{"formula": "amorphous W63Nb37", "xc": "r²SCAN", "remark": "a learned potential made the glass", "mass density ρ_m [g/cc]": 14.46, "⟨CN⟩": 12.9, "average bond length d_avg [Å]": 2.940, "energy of formation from the elements [eV per atom]": 0.314}
{"formula": "melt-quenched amorphous Ga0.12Ge0.115As0.24Se0.525", "xc": "a learned potential", "ρ_mass [g/cc]": 4.426, "number density [atoms/nm³]": 35.00, "⟨r⟩": 2.819}
{"formula": "melt-quenched amorphous Ge0.29Si0.1Te0.092Se0.519", "xc": "r2SCAN+D3", "remark": "a learned potential made the glass", "form. energy [eV per atom]": -0.200}
{"formula": "amorphous In52Zn25Zr13Sn10 oxide", "xc": "r2SCAN+rVV10", "remark": "a learned potential made the glass", "mass density ρ_m [g/cc]": 6.421, "elastic modulus (E) [GPa]": 115, "average cation coordination number": 5.48, "average bond length d_avg [Å]": 2.118, "energy of formation from the elements [eV per atom]": -2.02}
{"formula": "melt-quenched amorphous Ge0.38Te0.39Se0.23", "xc": "r2SCAN with HSE06's shift", "remark": "a learned potential made the glass", "n (λ = 1550 nm)": 3.754}
{"formula": "melt-quenched amorphous hafnium scandium oxynitride (Sc/(Hf+Sc) = 0.44, N/(N+O) = 0.35)", "xc": "r²SCAN", "remark": "a learned potential made the glass", "ε(0)": 23.5}
{"formula": "melt-quenched amorphous Si0.4B0.14N0.39O0.07 (density 2.405 g/cm³)", "xc": "r2SCAN+rVV10", "remark": "a learned potential made the glass", "elastic modulus (E) [GPa]": 159, "average bond length d_avg [Å]": 1.804, "energy of formation from the elements [eV per atom]": -0.901, "pressure (−Tr(σ)/3) [GPa]": -4.5}
{"formula": "amorphous Zn74Sn20Ga6 oxide", "xc": "r²SCAN", "remark": "a learned potential made the glass", "ε(0)": 13.5}